Ga2SbBi (space group No. 122) was studied in r2SCAN meta-GGA, where its energy of formation equals -0.13 eV per atom.
RhVTa2 (space group No. 123) was studied in PET-OMat-S (machine-learned potential), where its energy of formation equals -0.31 eV per atom.
HgSrAsH (space group No. 156) was studied in DFT-LDA, where its energy of formation equals -0.62 eV per atom.
Heusler SnPd2Hf was studied in HSE06 hybrid DFT, where its energy of formation equals -0.89 eV per atom.